Computed values

Compound; Space group; Functional; ε_elec from r2SCAN
YOBr; P4/nmm; r²SCAN; 3.95